Relaxed structures from a DFT study of a Ge vacancy near the interface of SiO2 on Si0.5Ge0.5(001) strained to Si

They can include metastable forms and reference structures, such as a clean host or a free molecule. Learned potentials proposed many of the starting structures, and made any amorphous part.

A periodic cell (Ge43H6O69Si89), relaxed in r2SCAN:
207
Lattice="10.8886 0 0 0 10.8886 0 0.5626 0.159 30.5215" pbc="T T T"
O 2.898 8.147 0.151
O 8.411 2.695 0.309
Si 1.716 7.088 0.621
Si 3.977 9.3 0.647
Si 1.343 1.249 0.732
Si 4.414 4.173 0.666
Si 7.313 1.557 0.783
Si 9.18 9.09 0.826
Si 9.486 3.799 0.908
Si 7.585 7.299 0.933
Si 2.809 5.409 1.931
Ge 0.197 8.231 2.044
Ge 5.62 8.194 2.007
Si 2.85 10.87 2.002
Ge 5.755 2.822 2.062
Si 8.298 10.829 2.141
Ge 0.153 2.656 2.224
Si 8.468 5.493 2.203
Ge 4.27 1.367 3.34
Ge 4.112 6.812 3.426
Si 1.56 4.109 3.484
Si 7.031 4.173 3.521
Si 6.92 9.528 3.495
Si 1.543 9.579 3.475
Ge 9.62 1.299 3.562
Ge 9.953 6.775 3.663
Si 2.924 2.717 4.768
Ge 5.539 5.457 4.843
Si 8.356 8.173 4.824
Si 8.325 2.774 4.882
Si 2.721 8.181 4.946
Ge 0.147 10.844 4.911
Ge 5.559 10.877 4.868
Ge 0.505 5.428 5.279
Ge 1.551 1.386 6.228
Ge 6.962 1.392 6.237
Si 4.147 4.099 6.191
Ge 6.98 6.822 6.229
Si 4.148 9.525 6.206
Si 9.658 9.489 6.249
Si 9.689 4.053 6.271
Si 2.523 5.413 7.339
Ge 0.349 8.116 7.428
Ge 5.559 2.801 7.648
Si 8.317 5.404 7.607
Ge 5.531 8.189 7.608
Si 2.86 10.874 7.621
Ge 10.996 2.68 7.681
Si 8.275 10.834 7.654
Ge 4.005 6.76 8.856
Ge 9.747 6.789 8.907
Ge 4.187 1.371 9.005
Si 1.502 4.062 8.993
Si 6.969 4.112 9.032
Si 1.517 9.517 8.984
Si 6.92 9.506 9.025
Ge 9.587 1.312 9.076
Ge 5.487 5.423 10.348
Si 8.331 8.153 10.32
Si 2.87 2.753 10.405
Ge 11.015 5.377 10.409
Si 2.833 8.191 10.393
Ge 10.996 10.804 10.441
Ge 5.548 10.88 10.427
Si 8.271 2.756 10.46
Ge 1.544 1.341 11.799
Si 4.194 4.073 11.827
Si 9.644 4.066 11.848
Ge 1.524 6.77 11.803
Ge 6.965 6.795 11.751
Si 4.155 9.547 11.809
Si 9.582 9.451 11.791
Ge 6.898 1.391 11.858
Ge 5.59 8.235 13.143
Si 8.212 10.792 13.148
Ge 11.054 2.716 13.22
Si 2.894 5.413 13.222
Si 8.293 5.41 13.222
Ge 10.946 8.096 13.185
Ge 5.537 2.79 13.34
Si 2.848 10.874 13.274
Ge 9.598 1.238 14.471
Si 1.444 9.435 14.524
Si 1.578 4.067 14.614
Ge 4.269 6.843 14.583
Si 6.9 9.525 14.64
Si 7 4.143 14.706
Ge 9.603 6.766 14.714
Ge 4.148 1.381 14.786
Si 10.922 10.711 15.837
Si 8.36 2.652 15.925
Si 2.802 8.162 15.928
Ge 11.101 5.373 16.044
Ge 5.804 5.705 16.096
Si 8.243 8.222 16.056
Ge 5.599 10.877 16.145
Si 3.005 2.985 16.184
O 1.062 0.868 16.568
Si 10.062 3.599 17.212
Si 4.219 4.59 17.328
Si 1.811 6.572 17.348
Si 3.967 9.588 17.341
Si 9.419 9.742 17.339
Si 7.3 1.163 17.388
Si 0.789 1.997 17.701
O 2.282 2.652 17.677
Ge 6.931 7.175 17.764
O 3.045 5.621 17.867
O 8.398 10.926 17.879
H 3.044 10.543 18.017
O 5.003 3.971 18.614
H 9.625 4 18.561
O 6.798 2.009 18.693
O 1.097 7.204 18.668
O 9.981 8.956 18.669
Si 5.331 8.552 18.886
O 11.218 1.221 19.044
Si 6.315 3.403 19.364
O 7.54 4.475 19.402
Si 10.634 7.668 19.418
O 9.594 6.411 19.454
Si 8.012 6.024 19.647
O 5.934 9.85 19.72
O 4.76 7.528 20.045
Si 10.937 1.245 20.632
O 5.854 3.11 20.87
O 11.059 8.141 20.905
O 9.347 1.189 20.997
O 0.688 2.611 21.18
O 7.756 6.316 21.239
Si 5.65 10.415 21.22
O 0.713 10.779 21.242
O 4.655 0.795 21.279
O 3.272 2.984 21.524
Si 4.729 2.348 21.738
Si 4.579 7.674 21.655
O 7.051 10.907 21.831
O 1.601 4.977 21.932
Si 10.943 9.434 21.872
O 3.057 7.271 22.02
Si 8.608 0.255 22.112
Si 1.796 3.356 22.082
O 4.95 9.206 22.053
O 9.36 9.709 22.116
O 5.545 6.685 22.484
Si 7.038 6.11 22.687
Si 2.348 6.079 22.853
O 6.998 4.552 23.148
O 5.235 2.522 23.268
O 0.785 9.152 23.275
O 8.762 0.95 23.555
O 1.538 2.825 23.584
O 3.491 5.246 23.642
O 7.747 6.956 23.875
O 1.367 6.703 23.968
Si 6.222 3.494 24.112
H 1.98 3.238 24.332
Si 0.681 8.076 24.474
O 10.042 7.75 24.798
Si 8.122 1.206 25.01
O 7.234 2.559 24.952
O 5.351 4.342 25.184
Si 3.938 5.114 25.18
Si 8.602 7.211 25.227
O 7.218 10.801 25.432
O 2.757 4.215 25.849
O 1.383 8.664 25.788
O 4.077 6.571 25.851
O 9.351 1.447 26.033
O 8.743 5.806 26.04
O 7.958 8.355 26.188
O 5.447 8.851 26.236
Si 6.902 9.561 26.437
H 2.848 10.624 26.423
O 0.79 2.673 26.721
Si 4.565 7.671 26.938
Si 2.16 9.45 26.969
Si 10.176 2.224 27.181
Si 2.065 3.565 27.16
O 9.384 3.607 27.523
Si 9.005 5.192 27.52
O 3.261 8.397 27.572
O 3.17 2.628 27.87
O 6.957 10.194 27.935
O 5.334 4.175 27.952
O 5.444 6.86 28.042
O 1.663 4.771 28.147
O 1.109 9.947 28.1
O 10.233 6.038 28.192
O 5.422 1.472 28.302
O 10.343 1.156 28.4
O 7.643 5.381 28.367
Si 4.613 2.847 28.562
Si 6.056 5.476 28.626
Si 6.212 0.246 29.023
Si 0.612 5.554 29.091
Si 11.032 10.752 29.122
O 1.432 6.749 29.811
O 9.955 9.708 29.758
O 5.167 10.207 29.848
O 7.306 0.94 29.984
H 7.948 7.078 30.038
O 4.447 3.168 30.144
H 2.452 2.309 30.24
O 10.91 4.521 30.169
O 5.773 5.418 30.229
O 0.955 0.358 30.426

A periodic cell (Ge43H6O69Si89, charge +2), relaxed in r2SCAN:
207
Lattice="10.8886 0 0 0 10.8886 0 0.5626 0.159 30.5215" pbc="T T T"
O 2.899 8.159 0.128
O 8.426 2.693 0.301
Si 4.434 4.142 0.616
Si 1.723 7.085 0.557
Si 3.972 9.314 0.604
Si 1.338 1.255 0.745
Si 7.325 1.554 0.754
Si 7.603 7.306 0.842
Si 9.176 9.11 0.765
Si 9.5 3.803 0.878
Si 2.819 5.388 1.85
Ge 5.677 8.225 1.911
Ge 5.765 2.809 2.049
Ge 0.171 8.215 1.959
Si 2.847 10.852 2.016
Si 8.441 5.493 2.145
Si 8.315 10.838 2.126
Ge 0.166 2.691 2.238
Ge 4.25 1.384 3.331
Ge 4.219 6.753 3.271
Si 1.443 9.577 3.417
Si 1.594 4.163 3.472
Si 7.043 4.167 3.501
Si 6.915 9.54 3.463
Ge 9.639 1.308 3.561
Ge 9.901 6.799 3.579
Si 2.935 8.255 4.613
Si 2.915 2.739 4.771
Ge 5.557 5.444 4.835
Si 8.335 8.18 4.799
Ge 5.553 10.883 4.844
Si 8.375 2.818 4.881
Ge 0.138 10.835 4.936
Ge 0.539 5.6 5.191
Ge 1.552 1.393 6.22
Ge 6.978 1.401 6.226
Si 4.16 4.096 6.197
Ge 6.981 6.824 6.214
Si 4.141 9.494 6.218
Si 9.758 4.155 6.27
Si 9.623 9.478 6.252
Si 2.653 5.395 7.489
Si 8.294 5.396 7.617
Ge 0.154 8.096 7.589
Ge 5.55 8.181 7.618
Si 2.825 10.845 7.61
Ge 11.02 2.715 7.667
Ge 5.553 2.771 7.658
Si 8.269 10.845 7.665
Ge 4.059 6.787 8.93
Ge 4.163 1.342 9
Si 1.501 4.058 9.039
Si 6.957 4.087 9.039
Ge 9.643 6.742 9.019
Si 1.501 9.485 8.992
Si 6.913 9.523 9.039
Ge 9.595 1.339 9.059
Si 2.872 2.728 10.431
Ge 5.514 5.406 10.394
Si 2.819 8.189 10.432
Si 8.274 8.167 10.385
Ge 10.984 10.811 10.443
Ge 5.531 10.881 10.446
Si 8.272 2.749 10.475
Ge 11.01 5.363 10.462
Ge 1.536 1.327 11.819
Si 4.193 4.059 11.843
Ge 1.516 6.767 11.837
Ge 6.946 6.79 11.815
Si 4.146 9.549 11.836
Si 9.574 9.462 11.808
Ge 6.89 1.391 11.87
Si 9.631 4.051 11.882
Ge 11.044 2.699 13.249
Si 2.893 5.403 13.242
Ge 10.935 8.101 13.207
Ge 5.566 8.232 13.184
Si 8.199 10.794 13.168
Si 8.29 5.403 13.262
Si 2.84 10.871 13.304
Ge 5.536 2.785 13.365
Ge 9.582 1.232 14.498
Si 1.434 9.431 14.547
Si 1.579 4.058 14.631
Ge 4.255 6.828 14.615
Si 6.992 4.14 14.74
Ge 9.6 6.768 14.741
Si 6.894 9.523 14.663
Ge 4.147 1.376 14.806
Si 2.794 8.16 15.947
Si 10.916 10.712 15.862
Si 8.357 2.651 15.956
Ge 11.099 5.366 16.058
Ge 5.804 5.71 16.123
Si 8.24 8.224 16.078
Si 3.006 2.982 16.206
Ge 5.593 10.872 16.167
O 1.058 0.89 16.552
Si 10.063 3.598 17.237
Si 7.292 1.161 17.416
Si 4.217 4.588 17.356
Si 1.807 6.57 17.371
Si 3.956 9.587 17.358
Si 9.419 9.742 17.372
Si 0.79 1.991 17.718
O 2.285 2.646 17.689
Ge 6.932 7.179 17.786
O 3.039 5.616 17.876
O 8.389 10.921 17.893
H 3.026 10.549 18.012
O 5.004 3.969 18.632
H 9.626 4.014 18.579
O 6.79 2.009 18.709
O 1.091 7.207 18.677
O 9.978 8.952 18.689
Si 5.323 8.556 18.906
O 11.213 1.192 19.037
Si 6.315 3.403 19.39
O 7.541 4.475 19.4
Si 10.634 7.665 19.446
O 9.596 6.407 19.455
Si 8.018 6.018 19.662
O 5.92 9.861 19.72
O 4.755 7.522 20.046
Si 10.943 1.234 20.636
O 5.859 3.114 20.891
O 11.064 8.136 20.926
O 9.353 1.177 20.993
O 0.698 2.609 21.151
O 7.752 6.324 21.24
Si 5.648 10.415 21.233
O 0.726 10.773 21.245
O 4.661 0.799 21.296
O 3.276 2.992 21.529
Si 4.571 7.669 21.662
Si 4.727 2.352 21.758
O 7.06 10.889 21.829
O 1.59 4.975 21.939
Si 10.958 9.435 21.892
O 3.049 7.267 22.016
Si 8.614 0.249 22.114
Si 1.792 3.353 22.076
O 4.946 9.201 22.052
O 9.376 9.709 22.137
O 5.538 6.676 22.481
Si 7.034 6.111 22.688
Si 2.345 6.075 22.856
O 7.012 4.552 23.142
O 5.234 2.53 23.286
O 0.811 9.155 23.289
O 8.757 0.961 23.55
O 1.521 2.806 23.569
O 3.496 5.241 23.633
O 7.737 6.967 23.869
O 1.386 6.704 23.989
Si 6.235 3.503 24.114
H 1.979 3.203 24.316
Si 0.69 8.076 24.482
O 10.045 7.749 24.777
Si 8.12 1.211 25.004
O 7.24 2.568 24.964
O 5.376 4.37 25.182
Si 3.951 5.118 25.167
Si 8.607 7.216 25.209
O 7.218 10.806 25.433
O 2.787 4.197 25.838
O 1.357 8.662 25.82
O 4.065 6.573 25.852
O 9.352 1.436 26.032
O 8.747 5.807 26.02
O 7.972 8.353 26.184
O 5.457 8.846 26.221
Si 6.911 9.554 26.419
H 2.852 10.629 26.385
O 0.798 2.671 26.686
Si 4.566 7.677 26.922
Si 2.173 9.463 26.959
Si 10.186 2.233 27.15
Si 2.074 3.553 27.131
O 9.398 3.613 27.51
Si 9.003 5.191 27.49
O 3.276 8.417 27.571
O 3.161 2.612 27.875
O 5.318 4.181 27.933
O 6.963 10.17 27.933
O 5.44 6.867 28.041
O 1.664 4.759 28.121
O 1.166 9.989 28.129
O 5.451 1.475 28.249
O 10.221 6.037 28.19
O 7.641 5.372 28.346
O 10.365 1.192 28.396
Si 4.622 2.834 28.518
Si 6.056 5.476 28.593
Si 6.223 0.252 28.984
Si 0.616 5.549 29.049
Si 11.05 10.79 29.102
O 9.957 9.742 29.718
O 1.437 6.754 29.764
O 5.155 10.252 29.837
O 7.31 0.936 29.971
H 7.943 7.08 29.955
O 4.49 3.119 30.12
O 10.946 4.53 30.17
O 5.789 5.402 30.21
H 2.523 2.275 30.265
O 0.916 0.395 30.457

A periodic cell (Ge43H6O69Si89, charge -2), relaxed in r2SCAN:
207
Lattice="10.8886 0 0 0 10.8886 0 0.5626 0.159 30.5215" pbc="T T T"
O 2.898 8.121 0.126
O 8.35 2.665 0.225
Si 4.442 4.122 0.642
Si 1.729 7.051 0.615
Si 3.956 9.292 0.639
Si 1.377 1.145 0.764
Si 7.295 1.516 0.784
Si 7.611 7.317 0.778
Si 9.212 9.095 0.794
Si 9.46 3.726 0.85
Si 2.827 5.345 1.86
Ge 5.708 8.232 1.884
Si 8.409 5.472 2.047
Ge 0.198 8.204 2.015
Ge 5.741 2.765 2.073
Si 2.825 10.774 2.098
Si 8.314 10.803 2.147
Ge 0.065 2.493 2.163
Ge 4.309 6.756 3.207
Si 1.506 3.971 3.307
Ge 4.247 1.335 3.38
Si 7.086 4.116 3.473
Ge 9.788 6.787 3.522
Si 6.942 9.506 3.511
Si 1.516 9.459 3.562
Ge 9.653 1.163 3.659
Si 2.865 2.719 4.745
Ge 5.609 5.427 4.768
Si 2.977 8.031 4.76
Si 8.35 2.731 4.89
Ge 0.293 5.325 4.863
Si 8.387 8.213 4.903
Ge 5.571 10.863 4.885
Ge 0.124 10.671 5.088
Si 2.213 6.175 6.001
Si 3.936 4.347 6.056
Ge 6.981 6.807 6.23
Si 4.184 9.473 6.227
Ge 1.55 1.361 6.253
Ge 6.879 1.471 6.283
Si 9.693 4.057 6.272
Si 9.718 9.28 6.562
Ge 5.388 2.97 7.593
Si 8.34 5.426 7.631
Si 2.839 10.802 7.64
Si 8.282 10.873 7.627
Ge 0.202 2.79 7.711
Ge 5.572 8.188 7.673
Ge 1.678 6.688 8.239
Ge 9.854 6.85 8.838
Ge 4.116 1.427 8.988
Si 6.943 4.136 9.022
Si 1.58 9.313 8.974
Ge 9.641 1.347 9.056
Si 1.448 4.283 9.114
Ge 4.083 6.901 9.121
Si 6.95 9.572 9.057
Si 8.386 8.159 10.289
Si 2.822 2.847 10.411
Ge 5.54 5.449 10.438
Ge 11.052 10.736 10.367
Ge 5.519 10.942 10.424
Si 8.279 2.768 10.45
Ge 10.84 5.378 10.567
Si 2.934 8.345 10.611
Ge 1.531 1.352 11.777
Ge 1.517 6.794 11.829
Ge 7.022 6.84 11.785
Si 9.598 9.475 11.783
Ge 6.903 1.416 11.86
Si 4.2 4.09 11.864
Si 9.565 4.036 11.98
Si 4.21 9.687 11.972
Si 8.22 10.807 13.146
Si 2.885 5.432 13.249
Ge 10.957 8.136 13.208
Ge 5.639 8.269 13.19
Ge 11.048 2.688 13.257
Si 8.266 5.441 13.307
Si 2.835 0.085 13.357
Ge 5.542 2.808 13.367
Ge 9.592 1.228 14.514
Si 1.579 4.071 14.64
Ge 4.272 6.873 14.593
Si 1.443 9.473 14.557
Ge 9.624 6.8 14.745
Si 6.936 9.55 14.68
Si 6.974 4.166 14.761
Ge 4.151 1.442 14.854
Si 2.804 8.187 15.946
Si 10.923 10.719 15.889
Si 8.354 2.667 15.951
Ge 11.111 5.395 16.069
Ge 5.779 5.729 16.134
Si 8.28 8.255 16.098
Si 3.005 3.034 16.243
Ge 5.607 10.898 16.17
O 1.069 0.897 16.59
Si 10.056 3.624 17.23
Si 7.299 1.182 17.413
Si 4.199 4.643 17.384
Si 1.811 6.603 17.363
Si 3.977 9.602 17.363
Si 9.425 9.773 17.4
Si 0.781 2.025 17.711
O 2.272 2.678 17.737
Ge 6.942 7.191 17.77
O 3.034 5.671 17.949
O 8.393 10.953 17.941
H 3.071 10.548 18.076
H 9.63 4.005 18.591
O 6.778 2.029 18.72
O 4.984 4.014 18.677
O 1.084 7.255 18.676
O 9.952 8.995 18.761
Si 5.345 8.548 18.889
O 11.197 1.224 19.046
Si 6.304 3.422 19.386
O 7.533 4.487 19.445
Si 10.624 7.68 19.438
O 9.597 6.414 19.474
Si 8.007 6.043 19.648
O 5.95 9.835 19.753
O 4.78 7.52 20.061
Si 10.924 1.23 20.625
O 5.855 3.105 20.897
O 11.062 8.113 20.942
O 9.338 1.172 21.014
O 0.676 2.588 21.195
Si 5.658 10.391 21.243
O 0.708 10.766 21.235
O 4.666 0.773 21.313
O 7.763 6.339 21.252
O 3.27 2.94 21.549
Si 4.591 7.657 21.663
Si 4.738 2.329 21.754
O 1.621 4.952 21.883
Si 10.949 9.424 21.875
O 7.052 10.882 21.876
O 3.064 7.261 22.022
Si 8.611 0.237 22.13
Si 1.793 3.335 22.077
O 4.957 9.185 22.084
O 9.37 9.696 22.144
O 5.544 6.659 22.504
Si 7.049 6.105 22.688
Si 2.342 6.056 22.82
O 7.031 4.54 23.143
O 5.244 2.514 23.286
O 0.812 9.156 23.273
O 8.765 0.94 23.571
O 1.515 2.846 23.591
O 3.474 5.23 23.632
O 1.309 6.658 23.899
O 7.749 6.95 23.885
Si 6.244 3.491 24.108
H 1.982 3.248 24.331
Si 0.691 8.048 24.438
O 10.045 7.783 24.787
Si 8.126 1.194 25.025
O 7.244 2.553 24.962
O 5.375 4.366 25.158
Si 3.945 5.105 25.164
Si 8.619 7.211 25.225
O 7.222 10.792 25.455
O 1.463 8.568 25.734
O 2.789 4.179 25.832
O 4.063 6.562 25.835
O 9.366 1.425 26.034
O 8.795 5.804 26.021
O 7.969 8.343 26.195
O 5.456 8.818 26.203
Si 6.9 9.538 26.446
H 2.86 10.581 26.363
O 0.811 2.662 26.681
Si 4.572 7.651 26.926
Si 2.175 9.408 26.918
Si 2.086 3.542 27.146
Si 10.204 2.215 27.165
O 9.406 3.595 27.485
Si 9.027 5.176 27.503
O 3.28 8.39 27.566
O 3.18 2.597 27.859
O 5.327 4.162 27.9
O 5.455 6.834 28.016
O 1.048 9.898 27.962
O 6.923 10.135 27.953
O 1.677 4.761 28.107
O 5.464 1.455 28.22
O 10.242 6.008 28.203
O 7.645 5.349 28.309
O 10.391 1.166 28.387
Si 4.642 2.815 28.519
Si 6.065 5.444 28.601
Si 6.175 0.222 29.019
Si 0.626 5.505 29.091
Si 11.085 10.735 29.061
O 9.987 9.754 29.731
O 1.428 6.708 29.804
O 5.056 10.252 29.815
H 7.929 7.214 29.861
O 7.271 0.874 29.996
O 4.529 3.107 30.098
O 10.946 4.415 30.122
O 5.808 5.37 30.197
O 1.168 0.285 30.253
H 2.61 2.272 30.419

A periodic cell (Ge43H6O69Si89, charge +1, net moment 1 μB), relaxed in HSE06:
207
Lattice="10.8886 0 0 0 10.8886 0 0.5626 0.159 30.5215" pbc="T T T"
O 2.92 8.163 0.147
O 8.435 2.71 0.332
Si 4.449 4.16 0.637
Si 1.748 7.091 0.592
Si 3.996 9.321 0.616
Si 1.365 1.302 0.739
Si 7.339 1.565 0.778
Si 9.222 9.12 0.805
Si 9.506 3.814 0.925
Si 7.652 7.317 0.899
Si 2.844 5.404 1.884
Ge 5.686 8.214 1.923
Ge 0.219 8.236 2.004
Si 2.864 10.889 1.98
Ge 5.782 2.826 2.061
Si 8.33 10.843 2.136
Si 8.481 5.507 2.207
Ge 0.179 2.698 2.267
Ge 4.269 1.39 3.328
Ge 4.242 6.778 3.293
Si 1.546 9.588 3.422
Si 1.604 4.178 3.506
Si 7.063 4.169 3.526
Si 6.927 9.543 3.464
Ge 9.656 1.296 3.578
Ge 9.954 6.816 3.635
Si 2.899 8.187 4.695
Si 2.925 2.732 4.771
Ge 5.559 5.442 4.833
Si 8.334 8.177 4.8
Ge 5.561 10.884 4.848
Si 8.382 2.801 4.889
Ge 0.178 10.814 4.918
Ge 0.545 5.568 5.289
Ge 1.556 1.387 6.223
Ge 6.976 1.402 6.221
Si 4.15 4.101 6.192
Ge 6.982 6.816 6.222
Si 4.155 9.495 6.187
Si 9.629 9.48 6.227
Si 9.742 4.116 6.288
Si 2.569 5.404 7.408
Ge 5.538 2.769 7.647
Si 8.276 5.372 7.612
Ge 10.97 8.109 7.642
Ge 5.536 8.181 7.601
Si 2.837 10.83 7.59
Ge 11.005 2.684 7.677
Si 8.265 10.831 7.655
Ge 4.019 6.776 8.882
Ge 4.155 1.333 8.993
Si 1.491 4.054 9.015
Si 6.941 4.074 9.037
Ge 9.609 6.707 9.037
Si 1.511 9.479 8.982
Si 6.905 9.507 9.029
Ge 9.582 1.314 9.067
Si 2.857 2.727 10.407
Ge 5.473 5.398 10.357
Si 2.813 8.173 10.415
Si 8.253 8.155 10.381
Ge 10.974 10.786 10.434
Ge 5.527 10.871 10.431
Si 8.255 2.737 10.465
Ge 11.004 5.342 10.457
Ge 1.527 1.318 11.799
Si 4.175 4.051 11.828
Ge 1.505 6.759 11.829
Ge 6.912 6.775 11.792
Si 9.562 9.442 11.801
Si 4.133 9.541 11.816
Ge 6.879 1.379 11.866
Si 9.614 4.037 11.87
Ge 11.03 2.686 13.226
Si 2.881 5.391 13.227
Si 8.268 5.393 13.235
Ge 10.923 8.091 13.2
Ge 5.544 8.222 13.166
Si 8.189 10.777 13.154
Ge 5.517 2.778 13.347
Si 2.828 10.859 13.282
Ge 9.574 1.22 14.481
Si 1.426 9.428 14.537
Si 1.559 4.046 14.606
Ge 4.237 6.824 14.602
Si 6.875 9.512 14.642
Si 6.974 4.133 14.717
Ge 9.575 6.755 14.72
Ge 4.127 1.367 14.79
Si 10.901 10.699 15.848
Si 8.338 2.641 15.923
Si 2.777 8.151 15.94
Ge 11.084 5.358 16.029
Ge 5.788 5.702 16.106
Si 8.212 8.21 16.057
Ge 5.579 10.862 16.148
Si 2.982 2.976 16.18
O 1.032 0.855 16.581
Si 10.041 3.591 17.199
Si 4.196 4.578 17.326
Si 1.788 6.556 17.348
Si 3.948 9.576 17.347
Si 9.392 9.728 17.335
Si 7.28 1.155 17.387
Si 0.767 1.994 17.703
O 2.257 2.647 17.661
Ge 6.911 7.168 17.776
O 3.02 5.605 17.854
O 8.376 10.915 17.862
H 3.024 10.537 18.005
H 9.595 4.015 18.535
O 4.988 3.955 18.599
O 9.956 8.931 18.647
O 6.781 2.008 18.679
O 1.065 7.185 18.656
Si 5.31 8.55 18.899
O 11.203 1.248 19.056
Si 6.295 3.394 19.361
O 7.518 4.468 19.392
Si 10.613 7.657 19.415
O 9.576 6.402 19.453
Si 8 6.008 19.653
O 5.905 9.851 19.719
O 4.749 7.525 20.052
Si 10.93 1.252 20.645
O 5.829 3.103 20.859
O 11.049 8.15 20.887
O 9.342 1.187 21.002
O 0.678 2.611 21.206
O 7.747 6.301 21.237
Si 5.64 10.41 21.225
O 0.709 10.78 21.23
O 4.65 0.79 21.29
O 3.26 2.975 21.541
Si 4.716 2.342 21.743
Si 4.576 7.671 21.664
O 7.052 10.887 21.817
Si 10.943 9.438 21.861
O 1.594 4.97 21.97
O 3.059 7.258 22.023
Si 8.603 0.246 22.108
Si 1.788 3.349 22.107
O 4.94 9.203 22.055
O 9.364 9.708 22.112
O 5.554 6.697 22.488
Si 7.04 6.109 22.689
Si 2.351 6.08 22.872
O 6.99 4.555 23.148
O 5.239 2.519 23.264
O 0.796 9.153 23.255
O 8.75 0.939 23.55
O 1.538 2.81 23.604
O 3.498 5.253 23.654
O 7.763 6.948 23.871
O 1.39 6.724 23.991
Si 6.222 3.491 24.107
H 1.97 3.233 24.349
Si 0.692 8.098 24.469
O 10.053 7.766 24.782
O 7.239 2.561 24.942
Si 8.128 1.214 25.003
O 5.352 4.327 25.185
Si 3.953 5.118 25.185
Si 8.621 7.222 25.214
O 7.231 10.816 25.45
O 1.369 8.712 25.785
O 2.768 4.234 25.864
O 4.116 6.572 25.852
O 9.367 1.469 26.01
O 8.777 5.827 26.039
O 7.975 8.364 26.172
O 5.47 8.859 26.251
Si 6.924 9.567 26.438
H 2.882 10.64 26.398
O 0.812 2.678 26.713
Si 4.581 7.679 26.934
Si 2.182 9.476 26.951
Si 10.193 2.24 27.154
Si 2.084 3.564 27.16
O 9.406 3.622 27.509
Si 9.025 5.202 27.509
O 3.268 8.405 27.546
O 3.195 2.632 27.87
O 5.353 4.187 27.946
O 6.985 10.191 27.943
O 5.446 6.87 28.053
O 1.167 9.995 28.11
O 1.67 4.747 28.168
O 10.248 6.033 28.209
O 5.466 1.487 28.274
O 7.658 5.396 28.35
O 10.354 1.174 28.374
Si 4.646 2.85 28.537
Si 6.075 5.487 28.612
Si 6.24 0.262 29.006
Si 0.63 5.551 29.093
Si 11.07 10.799 29.105
O 1.462 6.748 29.799
O 10.007 9.747 29.752
O 5.178 10.246 29.836
O 7.322 0.95 29.99
H 8.038 7.048 30.018
O 4.5 3.148 30.128
O 10.94 4.551 30.209
O 5.804 5.415 30.22
H 2.496 2.383 30.282
O 0.962 0.446 30.417
